Relaxed structures from a DFT study of these cases:
- C on O's site with added H near the interface of amorphous Al2O3 on amorphous InGaZn4O7
- C on O's site near the interface of amorphous Al2O3 on amorphous InGaZn4O7

They can include metastable forms and reference structures, such as a clean host or a free molecule. Learned potentials proposed many of the starting structures, and made any amorphous part.

A periodic cell (Al52CGa11HIn11O154Zn44, charge +3), relaxed in r2SCAN:
274
Lattice="11 0 0 0 11 0 0 0 25.5228" pbc="T T T"
Al 3.674 1.364 0.036
Zn 3.636 4.412 0.034
Zn 0.607 1.343 0.202
O 5.598 3.954 0.152
O 8.596 7.737 0.165
Al 10.738 4.585 0.359
Zn 2.296 6.978 0.375
Zn 10.554 7.89 0.4
Zn 5.136 8.636 0.391
Ga 6.687 0.499 0.524
In 7.584 5.808 0.635
O 7.054 9.73 0.594
O 3.253 8.844 0.793
Zn 8.645 2.33 1.395
O 3.026 5.598 1.435
O 6.051 7.193 1.434
O 3.992 1.903 1.692
O 10.443 1.572 1.813
O 7.784 4.003 2.046
O 6.907 1.378 2.124
O 0.899 7.612 2.072
In 7.767 8.447 2.134
O 10.875 4.485 2.15
In 5.737 3.209 2.256
Zn 4.489 6.528 2.371
Zn 1.382 5.707 2.563
O 8.751 6.618 2.581
Zn 2.381 8.9 2.613
Zn 10.669 10.909 2.76
Ga 3.065 0.972 3.008
O 9.543 9.36 3
O 1.669 10.7 2.998
Zn 0.331 2.788 3.166
O 4.896 4.881 3.309
Zn 10.489 7.658 3.467
In 8.937 4.824 3.634
O 3.807 7.906 3.62
O 6.965 9.584 3.678
Zn 6.324 0.626 3.84
O 2.162 2.425 3.798
O 4.398 10.989 3.806
O 5.484 2.509 4.377
O 1.943 5.477 4.445
Zn 5.257 8.978 4.423
In 3.431 3.861 4.603
Ga 8.656 10.009 4.645
O 10.18 3.383 4.705
O 10.283 0.181 4.795
Zn 5.74 5.77 4.819
O 0.97 8.422 4.807
Zn 1.093 10.389 5.004
O 9.941 6.366 5.066
Zn 2.633 7.292 5.072
O 7.559 5.023 5.277
O 7.663 0.441 5.381
O 6.353 7.398 5.573
Zn 4.266 0.549 5.667
In 0.352 4.858 5.729
Zn 9.389 1.593 5.907
Ga 8.126 6.863 5.92
O 8.897 8.677 5.933
O 4.612 4.684 6.066
O 2.398 0.242 6.17
In 6.413 3.258 6.16
O 4.979 9.749 6.208
In 10.808 8.005 6.516
O 1.751 3.576 6.639
Zn 1.431 1.656 6.944
O 3.237 7.683 6.865
Zn 6.59 10.775 6.876
O 5.369 1.454 7.037
O 8.163 2.512 7.162
Zn 5.309 8.103 7.197
Zn 2.838 9.603 7.335
O 0.496 6.19 7.448
O 10.645 1.471 7.601
O 0.835 9.345 7.657
O 8.591 6.782 7.783
Zn 4.569 5.12 7.944
O 6.125 3.999 8.211
Zn 2.219 6.89 8.27
O 6.712 9.617 8.415
Zn 4.136 1.215 8.508
Ga 1.855 3.852 8.474
O 5.548 6.731 8.539
Zn 10.987 10.803 8.535
Zn 9.611 2.875 8.552
Zn 6.885 2.299 8.744
Zn 7.191 5.565 8.775
O 2.489 2.159 8.882
Zn 10.11 5.739 8.876
O 3.811 10.318 8.904
O 2.986 5.15 9.085
In 8.286 8.467 9.075
O 0.26 4.014 9.37
O 8.661 4.493 9.459
O 9.455 10.109 9.685
O 5.563 1.382 9.92
O 2.281 7.714 9.984
Zn 5.624 10.242 9.982
O 8.471 2.022 10.081
O 1.149 10.983 10.171
O 10.278 7.091 10.312
Zn 5.419 7.328 10.344
O 7.408 7.265 10.554
In 2.801 9.637 10.632
Ga 8.48 0.336 10.78
In 2.037 1.736 10.928
Ga 8.249 3.631 11.131
Zn 3.23 5.095 11.088
Ga 0.924 7.27 11.096
O 4.699 8.886 11.244
Zn 0.187 4.382 11.3
Zn 10.829 10.124 11.28
Ga 5.23 2.421 11.367
O 6.426 3.839 11.36
O 7.016 10.474 11.359
O 3.561 3.192 11.546
Zn 8.874 6.896 11.715
O 4.669 6.165 11.822
O 3.282 0.324 11.892
O 9.377 4.925 11.97
O 1.513 5.727 12.036
O 0.538 2.636 12.085
O 0.837 8.78 12.121
O 9.623 0.234 12.229
Zn 5.891 5.144 12.705
Zn 7.44 9.378 12.799
O 8.317 2.439 12.89
Zn 4.624 7.863 12.935
Ga 10.095 1.851 13.103
O 5.43 1.701 13.2
O 8.812 8.125 13.383
Al 3.915 0.529 13.485
Zn 10.727 8.587 13.738
Zn 9.962 5.221 13.78
O 2.919 7.555 13.803
Al 1.923 6.102 13.937
Ga 7.154 1.565 14.02
Zn 1.461 2.646 14.113
C 7.214 4.845 14.092
O 6.216 8.293 14.079
Zn 4.196 3.213 14.185
O 2.652 4.442 14.195
O 0.156 6.663 14.195
O 0.207 1.087 14.29
O 8.052 5.754 14.297
O 10.469 3.541 14.405
O 4.14 9.995 14.379
O 7.112 10.73 14.418
O 3.087 1.647 14.481
H 7.528 3.877 14.506
O 1.123 9.514 14.872
Al 2.771 8.877 14.95
Al 7.712 7.613 15.062
Al 5.747 9.74 15.2
Al 0.297 10.943 15.549
O 7.766 1.684 15.814
O 5.13 3.261 15.911
O 4.281 5.656 15.938
O 1.75 6.117 15.912
O 9.305 7.636 16.017
O 9.645 10.32 15.98
Al 10.73 3.686 16.12
Al 2.722 4.624 16.085
Al 0.075 6.785 16.069
Al 7.964 10.89 16.113
O 1.476 3.27 16.219
O 6.72 6.592 16.197
O 7.043 9.081 16.377
Al 5.842 4.994 16.532
O 5.424 0.082 16.58
O 10.222 5.324 16.617
O 3.27 8.39 16.574
O 0.904 0.555 17
Al 4.974 1.829 16.979
O 7.472 4.241 17.017
Al 9.84 8.942 17.09
O 0.444 8.199 17.181
O 9.827 2.817 17.271
Al 3.599 6.539 17.372
Al 1.693 1.981 17.461
Al 7.994 2.475 17.511
Al 8.747 5.312 17.638
O 3.406 1.577 17.808
O 3.079 4.732 17.844
Al 6.591 7.478 17.769
O 7.748 0.08 17.89
Al 2.029 8.68 17.895
Al 6.115 10.427 18.143
O 6.201 2.356 18.181
O 5.244 6.292 18.253
O 7.922 6.607 18.544
O 2.643 7.239 18.662
O 9.504 9.451 18.732
O 5.847 8.795 18.811
O 2.335 10.127 18.814
O 1.171 2.905 18.874
Al 10.261 3.027 19.143
O 8.797 1.938 19.176
O 9.314 4.583 19.173
Al 8.989 0.173 19.332
Al 3.395 0.483 19.26
O 5.139 0.176 19.446
Al 2.568 4.165 19.43
Al 5.831 3.076 19.742
O 4.003 3.081 20.045
O 1.234 5.285 20.042
Al 5.299 5.903 20.04
O 6.567 4.675 20.053
O 0.837 8.443 20.072
Al 10.103 8.521 20.096
Al 8.287 5.624 20.202
O 10.73 0.272 20.264
Al 2.125 6.955 20.335
Al 1.267 10.185 20.407
O 9.42 7.015 20.486
Al 5.045 8.685 20.51
O 3.671 5.584 20.588
O 7.779 10.759 20.601
O 2.483 0.503 20.784
O 10.65 3.012 20.951
O 3.343 8.372 20.966
Al 6.178 0.381 21.056
O 5.933 7.215 21.052
O 5.962 2.115 21.192
Al 0.675 4.359 21.417
Al 10.814 1.421 21.705
O 9.637 9.205 21.673
O 5.354 9.938 21.682
Al 4.259 2.668 21.847
O 2.305 3.74 22.029
O 8.45 5.568 22.05
O 1.903 6.636 22.121
Al 9.104 7.31 22.213
O 1.028 10.085 22.342
Al 8.468 10.451 22.259
O 9.283 1.116 22.524
Al 3.375 5.353 22.493
Al 2.412 0.34 22.587
O 4.035 1.145 22.748
Al 3.03 8.094 22.743
O 4.788 4.118 22.783
O 7.684 8.005 22.95
O 6.867 0.339 22.965
O 1.13 1.626 22.968
O 10.881 4.8 22.956
Al 6.043 7.262 23.042
O 4.294 6.862 23.085
Al 9.043 4.575 23.348
O 10.507 7.494 23.296
O 7.626 3.393 23.384
Al 10.689 9.321 23.379
Al 5.101 10.537 23.419
Al 7.948 1.672 23.544
O 3.311 9.857 23.498
Al 0.899 6.353 23.66
Al 1.716 3.28 23.784
O 9.02 9.948 23.922
Al 6.112 4.248 23.968
O 2.361 5.105 24.067
O 5.815 8.868 24.111
O 6.602 5.918 24.159
O 2.011 7.866 24.22
Al 7.749 8.889 24.569
O 3.121 2.754 24.727
Al 2.178 9.579 25.023
O 5.094 0.406 25.094
O 0.483 3.179 25.129
O 9.134 4.733 25.128
O 0.359 9.54 25.086
O 8.042 1.477 25.268
O 0.411 6.142 25.425
O 2.231 0.334 25.517

A periodic cell (Al52CGa11HIn11O154Zn44, charge +4, net moment 1 μB), relaxed in r2SCAN:
274
Lattice="11 0 0 0 11 0 0 0 25.5228" pbc="T T T"
Al 3.654 1.399 0.034
Zn 3.626 4.441 0.05
Zn 0.58 1.358 0.199
O 5.587 3.973 0.162
O 8.575 7.763 0.172
Al 10.71 4.608 0.384
Zn 2.275 6.999 0.392
Zn 10.531 7.915 0.425
Zn 5.117 8.673 0.376
Ga 6.665 0.518 0.516
O 7.008 9.744 0.594
In 7.563 5.825 0.65
O 3.24 8.87 0.792
Zn 8.64 2.337 1.393
O 3.014 5.619 1.447
O 6.034 7.218 1.418
O 3.977 1.929 1.693
O 10.435 1.583 1.82
O 6.9 1.388 2.118
O 7.782 4.004 2.055
O 0.898 7.623 2.079
In 7.752 8.458 2.129
O 10.86 4.497 2.176
In 5.737 3.214 2.251
Zn 4.491 6.536 2.361
Zn 1.376 5.719 2.573
O 8.729 6.626 2.586
Zn 2.385 8.905 2.615
Zn 10.679 10.905 2.736
Ga 3.068 0.977 3.002
O 9.544 9.365 2.975
O 1.674 10.707 2.982
Zn 0.342 2.784 3.166
O 4.913 4.89 3.301
Zn 10.485 7.666 3.467
In 8.959 4.822 3.623
O 3.811 7.909 3.609
O 6.968 9.584 3.682
Zn 6.339 0.609 3.813
O 2.165 2.417 3.831
O 4.41 10.981 3.77
O 5.46 2.495 4.383
O 1.962 5.466 4.442
Zn 5.244 8.992 4.403
In 3.461 3.864 4.59
Ga 8.678 10.011 4.625
O 10.202 3.37 4.723
O 10.31 0.172 4.778
Zn 5.768 5.783 4.801
O 0.986 8.415 4.796
O 9.964 6.355 5.049
Zn 1.121 10.377 4.98
Zn 2.647 7.282 5.055
O 7.579 5.012 5.268
O 7.683 0.446 5.353
Zn 4.311 0.601 5.62
O 6.386 7.402 5.562
In 0.377 4.857 5.729
Zn 9.418 1.605 5.847
Ga 8.161 6.866 5.89
O 8.935 8.676 5.901
O 2.442 0.251 6.124
In 6.442 3.265 6.139
O 4.662 4.673 6.054
O 4.954 9.762 6.19
In 10.833 8.012 6.515
O 1.806 3.603 6.657
Zn 1.474 1.701 6.787
O 3.3 7.65 6.829
Zn 6.606 10.754 6.829
O 5.417 1.451 7.029
O 8.2 2.484 7.14
Zn 5.357 8.101 7.182
Zn 2.943 9.598 7.259
O 0.533 6.192 7.438
O 10.723 1.488 7.529
O 0.941 9.315 7.629
O 8.637 6.785 7.745
Zn 4.621 5.12 7.915
O 6.172 3.991 8.236
Zn 2.275 6.869 8.221
O 6.697 9.55 8.339
Zn 0.106 10.819 8.423
Zn 4.202 1.185 8.503
Zn 9.703 2.849 8.487
Ga 1.922 3.818 8.5
O 5.56 6.731 8.542
Zn 6.946 2.257 8.661
Zn 7.237 5.583 8.712
O 2.584 2.146 8.919
Zn 10.193 5.751 8.872
O 3.846 10.294 8.898
O 3.059 5.13 9.079
In 8.249 8.417 9.063
O 8.752 4.464 9.284
O 0.344 3.997 9.413
O 9.492 10.073 9.475
O 5.71 1.336 9.876
Zn 5.615 10.155 9.945
O 2.338 7.625 9.963
O 8.604 2.001 10.128
O 1.136 10.934 10.137
O 10.306 7.108 10.312
Zn 5.482 7.269 10.376
O 7.468 7.032 10.466
Ga 8.485 0.236 10.583
In 2.805 9.559 10.588
In 2.103 1.65 10.9
Ga 8.396 3.719 10.941
Zn 3.42 5.2 11.021
Zn 10.789 9.866 11.029
Ga 0.972 7.195 11.069
O 4.71 8.805 11.243
O 7.161 10.167 11.153
Ga 5.449 2.348 11.354
Zn 0.32 4.309 11.362
O 3.766 3.212 11.494
O 6.682 3.719 11.594
Zn 8.899 6.897 11.741
O 3.315 0.223 11.792
O 9.519 4.843 11.892
O 1.629 5.698 12.012
O 4.877 6.079 11.964
O 0.588 2.503 12.085
O 0.894 8.736 12.065
O 9.575 10.984 12.093
Zn 6.453 5.328 12.671
O 5.611 1.291 12.939
Ga 10.215 1.471 12.871
Zn 7.563 9.581 12.906
Zn 4.725 7.849 12.976
O 8.564 2.359 13.301
O 8.909 8.195 13.294
Al 3.999 0.486 13.36
Zn 3.888 3.451 13.434
Zn 10.798 8.566 13.699
Zn 9.653 5.288 13.819
O 2.973 7.549 13.813
O 7.796 5.857 13.852
Al 1.909 6.132 13.892
H 9.068 2.967 13.954
O 3.101 1.775 14.076
O 6.313 8.411 14.123
Ga 7.031 1.694 14.218
Zn 1.348 2.613 14.192
O 2.494 4.476 14.225
O 0.171 6.613 14.215
O 0.125 1.073 14.345
O 4.165 10.028 14.4
O 10.375 3.678 14.486
O 7.169 10.804 14.576
Al 7.777 7.394 14.799
C 5.395 2.991 14.853
Al 2.809 8.897 14.937
O 1.147 9.518 14.853
Al 5.778 9.783 15.281
Al 0.282 10.897 15.583
O 4.896 2.749 15.923
O 9.273 7.634 15.938
O 7.791 1.789 15.967
O 4.381 5.397 15.964
O 1.862 6.17 15.998
O 9.631 10.319 16.027
Al 2.705 4.563 16.076
Al 0.129 6.807 16.062
Al 8.029 0.033 16.208
O 1.439 3.239 16.229
Al 10.703 3.767 16.179
O 6.749 6.786 16.166
O 5.354 0.085 16.629
O 3.27 8.388 16.57
Al 5.973 5.345 16.723
O 10.286 5.405 16.731
O 6.87 9.206 16.701
O 0.892 0.548 17.01
O 7.467 4.368 17.023
Al 9.771 8.9 17.085
O 0.416 8.229 17.166
O 9.814 2.909 17.346
Al 3.484 6.512 17.308
Al 4.952 1.573 17.463
Al 1.597 1.991 17.535
Al 7.982 2.594 17.603
Al 8.773 5.413 17.682
O 3.035 4.721 17.846
Al 6.611 7.658 17.762
O 3.277 1.583 17.939
Al 2.011 8.681 17.891
O 7.729 0.184 17.962
Al 6.167 10.312 18.093
O 6.173 2.577 18.232
O 5.243 6.356 18.19
O 7.893 6.699 18.538
O 2.615 7.241 18.662
O 9.458 9.465 18.727
O 1.108 2.959 18.915
O 2.294 10.098 18.853
O 5.777 8.814 18.952
O 8.776 2.007 19.245
Al 10.226 3.105 19.207
O 9.254 4.645 19.22
O 5.142 0.345 19.251
Al 3.334 0.428 19.322
Al 8.979 0.227 19.359
Al 2.53 4.203 19.447
Al 5.784 3.203 19.828
Al 5.256 6.006 20.026
O 3.967 3.156 20.081
O 6.529 4.79 20.084
O 1.2 5.314 20.066
O 0.783 8.442 20.104
Al 10.049 8.556 20.108
Al 8.234 5.681 20.249
O 10.706 0.298 20.28
Al 2.087 6.982 20.35
O 9.356 7.06 20.509
Al 1.221 10.174 20.462
O 3.642 5.649 20.587
Al 4.988 8.713 20.586
O 7.762 10.789 20.61
O 2.449 0.491 20.829
Al 6.186 0.463 21.027
O 10.621 3.06 21
O 3.286 8.405 21
O 5.888 7.261 21.11
O 5.912 2.172 21.217
Al 0.66 4.399 21.456
O 5.245 10.09 21.605
Al 10.784 1.455 21.727
O 9.605 9.238 21.692
Al 4.173 2.722 21.886
O 2.295 3.766 22.054
O 8.432 5.601 22.085
O 1.869 6.652 22.143
Al 9.078 7.344 22.243
Al 8.439 10.481 22.275
O 0.982 10.112 22.378
O 9.251 1.144 22.532
Al 3.35 5.397 22.521
Al 2.367 0.367 22.636
O 3.974 1.199 22.787
O 4.76 4.164 22.8
Al 2.983 8.121 22.776
O 6.834 0.373 22.951
O 1.093 1.662 22.99
O 10.864 4.828 22.992
O 7.654 8.033 22.97
O 4.255 6.901 23.12
Al 6.009 7.287 23.074
O 10.479 7.527 23.322
O 7.601 3.423 23.391
Al 9.025 4.597 23.371
Al 10.652 9.352 23.416
Al 5.059 10.604 23.402
Al 7.917 1.702 23.548
O 3.277 9.885 23.506
Al 0.866 6.381 23.689
Al 1.683 3.321 23.817
O 8.986 9.984 23.941
Al 6.089 4.278 23.979
O 2.333 5.139 24.09
O 5.774 8.926 24.076
O 6.571 5.948 24.179
O 1.966 7.898 24.243
Al 7.721 8.917 24.579
O 3.091 2.796 24.747
Al 2.15 9.607 25.044
O 5.075 0.448 25.087
O 9.109 4.751 25.148
O 0.328 9.578 25.12
O 0.453 3.203 25.154
O 8.023 1.494 25.267
O 2.213 0.367 25.503
O 0.381 6.164 25.451

A periodic cell (Al52CGa11HIn11O154Zn44, charge +2, net moment 1 μB), relaxed in r2SCAN:
274
Lattice="11 0 0 0 11 0 0 0 25.5228" pbc="T T T"
O 2.214 0.35 0.042
Zn 3.622 4.433 0.046
Al 3.653 1.382 0.069
Zn 0.581 1.345 0.226
O 5.583 3.956 0.169
O 8.577 7.752 0.176
Al 10.718 4.59 0.374
Zn 2.269 7 0.412
Zn 10.537 7.91 0.402
Zn 5.116 8.654 0.399
Ga 6.679 0.519 0.525
O 7.035 9.749 0.608
In 7.568 5.815 0.651
O 3.239 8.86 0.817
Zn 8.645 2.335 1.427
O 6.039 7.202 1.439
O 3.013 5.608 1.453
O 3.976 1.915 1.726
O 10.436 1.57 1.846
O 6.9 1.389 2.135
O 7.771 4.007 2.072
O 0.895 7.614 2.063
In 7.759 8.453 2.136
O 10.861 4.485 2.165
In 5.72 3.206 2.275
Zn 4.486 6.525 2.38
Zn 1.369 5.711 2.581
O 8.747 6.625 2.594
Zn 2.365 8.903 2.651
Zn 10.713 10.907 2.808
Ga 3.056 0.959 3.042
O 9.538 9.375 2.979
O 1.674 10.69 3.055
Zn 0.337 2.788 3.178
O 4.895 4.88 3.329
Zn 10.476 7.665 3.466
In 8.943 4.828 3.65
O 3.801 7.892 3.628
O 6.953 9.559 3.69
Zn 6.338 0.587 3.819
O 2.158 2.427 3.823
O 4.422 10.964 3.775
O 5.439 2.484 4.414
Zn 5.231 8.976 4.442
O 1.937 5.455 4.453
In 3.434 3.857 4.627
Ga 8.663 10.003 4.631
O 10.187 3.37 4.723
O 10.286 0.164 4.81
Zn 5.728 5.779 4.841
O 0.949 8.369 4.772
O 9.942 6.321 5.074
Zn 2.617 7.276 5.07
Zn 1.064 10.334 5.177
O 7.547 5.016 5.281
O 7.658 0.425 5.366
Zn 4.343 0.624 5.621
O 6.344 7.397 5.601
In 0.357 4.846 5.761
Zn 9.411 1.604 5.872
Ga 8.122 6.864 5.929
O 8.915 8.647 5.87
O 2.49 0.325 6.127
O 4.633 4.664 6.09
In 6.427 3.259 6.17
O 4.931 9.76 6.218
In 10.797 7.971 6.519
O 1.811 3.636 6.684
O 3.252 7.673 6.842
Zn 1.508 1.713 6.888
Zn 6.601 10.733 6.864
O 5.426 1.439 7.064
O 8.178 2.477 7.143
Zn 5.348 8.106 7.247
O 0.863 9.528 7.32
Zn 2.948 9.626 7.271
O 10.713 1.55 7.53
O 0.507 6.199 7.472
O 8.613 6.81 7.77
Zn 4.591 5.08 7.969
Zn 2.303 6.819 8.239
O 6.158 3.982 8.252
O 6.687 9.49 8.338
Zn 0.057 10.855 8.42
Zn 4.189 1.158 8.53
Zn 9.663 2.875 8.508
Ga 1.898 3.84 8.54
O 5.476 6.711 8.584
Zn 6.915 2.246 8.696
Zn 7.194 5.608 8.758
O 2.56 2.147 8.898
Zn 10.132 5.769 8.923
O 3.81 10.274 8.94
O 3.04 5.129 9.162
In 8.252 8.42 9.188
O 8.699 4.461 9.299
O 0.303 4.017 9.409
O 9.488 10.111 9.461
O 5.678 1.279 9.889
O 2.105 7.735 9.868
Zn 5.591 10.074 9.961
O 8.529 2.006 10.114
O 1.127 10.944 10.085
O 7.413 6.979 10.444
O 10.155 7.13 10.363
Zn 5.455 7.128 10.483
Ga 8.458 0.249 10.591
In 2.772 9.533 10.66
In 2.09 1.642 10.905
Ga 8.295 3.733 10.967
Zn 10.784 9.942 11.049
Ga 0.848 7.215 11.066
O 7.211 10.044 11.088
Zn 3.398 5.116 11.156
O 4.665 8.735 11.25
Ga 5.408 2.273 11.395
Zn 0.281 4.306 11.373
O 3.702 3.121 11.531
O 6.602 3.672 11.627
O 3.14 0.174 11.92
O 9.483 4.785 11.89
Zn 8.681 6.825 11.873
O 1.564 5.726 11.98
O 9.562 0.048 12.085
O 0.585 2.511 12.078
O 4.88 5.987 12.062
O 0.854 8.764 12.059
O 5.582 1.12 12.869
Ga 10.202 1.528 12.905
Zn 7.496 9.644 12.934
Zn 4.708 7.755 13.021
Zn 6.161 4.912 13.191
O 8.533 2.329 13.317
O 8.845 8.274 13.314
Al 3.966 0.485 13.416
Zn 3.994 3.441 13.545
O 7.771 5.941 13.685
Zn 10.731 8.609 13.677
Zn 9.59 5.25 13.813
O 2.9 7.553 13.776
Al 1.821 6.139 13.889
H 8.972 2.952 13.971
O 0.057 6.649 14.136
O 6.266 8.423 14.113
O 3.188 1.792 14.244
Zn 1.413 2.624 14.188
O 2.491 4.487 14.159
O 0.185 1.079 14.317
Ga 6.915 1.782 14.259
O 4.114 10.011 14.436
O 10.394 3.687 14.475
C 5.722 3.319 14.635
O 7.157 10.829 14.616
Al 7.725 7.4 14.773
Al 2.768 8.871 14.933
O 1.109 9.503 14.856
Al 5.734 9.804 15.274
Al 0.313 10.922 15.575
O 4.271 5.666 15.905
O 1.7 6.159 15.878
O 9.216 7.709 15.933
O 7.853 1.824 16.006
O 5.215 3.3 15.962
Al 2.696 4.67 16.015
Al 0.027 6.846 15.998
O 9.659 10.371 16.05
O 6.791 6.614 16.127
Al 8.069 0.116 16.19
O 1.462 3.302 16.209
Al 10.725 3.822 16.162
Al 5.895 5.126 16.505
O 5.37 0.207 16.58
O 3.213 8.373 16.574
O 10.198 5.444 16.684
O 6.58 9.074 16.69
O 0.969 0.594 16.97
Al 5.001 1.848 17.108
O 7.47 4.336 17.073
Al 9.765 8.937 17.09
O 0.384 8.22 17.165
O 9.878 2.941 17.343
Al 3.566 6.559 17.349
Al 1.679 2.042 17.476
Al 8.012 2.64 17.596
Al 8.72 5.425 17.676
Al 6.537 7.55 17.721
O 3.041 4.758 17.801
O 7.713 -0.001 17.929
O 3.39 1.65 17.851
Al 1.978 8.669 17.891
Al 6.07 10.284 18.05
O 5.237 6.294 18.195
O 6.207 2.465 18.255
O 7.873 6.702 18.567
O 2.622 7.246 18.671
O 9.504 9.457 18.75
O 2.3 10.123 18.805
O 1.17 2.948 18.898
O 5.755 8.753 18.964
Al 3.383 0.461 19.236
O 8.808 1.949 19.172
Al 10.255 3.087 19.166
O 9.257 4.629 19.21
Al 8.95 0.176 19.329
O 5.137 0.195 19.369
Al 2.549 4.204 19.402
Al 5.798 3.152 19.803
Al 5.283 5.976 20.021
O 3.981 3.161 20.07
O 6.542 4.743 20.1
O 1.225 5.304 20.061
O 0.818 8.449 20.09
Al 10.085 8.542 20.12
Al 8.242 5.675 20.236
O 10.723 0.284 20.279
Al 2.118 6.977 20.355
Al 1.256 10.194 20.413
O 9.396 7.041 20.517
O 3.66 5.649 20.594
Al 5.009 8.697 20.588
O 7.769 10.793 20.629
O 2.495 0.496 20.782
Al 6.14 0.399 20.962
O 10.639 3.039 20.967
O 3.303 8.4 21.015
O 5.899 7.225 21.132
O 5.909 2.121 21.207
Al 0.676 4.377 21.438
Al 10.793 1.438 21.709
O 9.615 9.23 21.7
O 5.311 10.011 21.687
Al 4.2 2.697 21.865
O 2.302 3.752 22.058
O 8.432 5.596 22.085
O 1.881 6.643 22.147
Al 9.086 7.335 22.243
Al 8.439 10.483 22.283
O 1.018 10.093 22.352
O 9.271 1.143 22.545
Al 3.362 5.381 22.514
Al 2.396 0.349 22.591
O 3.991 1.182 22.785
O 4.766 4.138 22.804
Al 2.999 8.115 22.784
O 6.857 0.354 23.012
O 1.114 1.638 22.97
O 10.868 4.811 22.974
O 7.665 8.019 22.982
O 4.262 6.884 23.137
Al 6.019 7.272 23.073
O 10.493 7.516 23.32
O 7.607 3.41 23.395
Al 9.029 4.588 23.363
Al 10.671 9.346 23.391
Al 5.092 10.593 23.425
O 3.292 9.882 23.529
Al 7.932 1.69 23.565
Al 0.881 6.365 23.684
Al 1.696 3.29 23.807
O 9.005 9.969 23.944
Al 6.092 4.259 23.984
O 2.34 5.117 24.09
O 5.792 8.896 24.119
O 6.576 5.929 24.187
O 1.982 7.883 24.252
Al 7.728 8.913 24.583
O 3.089 2.771 24.767
O 5.078 0.439 25.114
O 0.451 3.179 25.141
O 9.114 4.741 25.144
O 0.343 9.572 25.1
Al 2.163 9.602 25.052
O 8.039 1.505 25.291
O 0.385 6.147 25.441
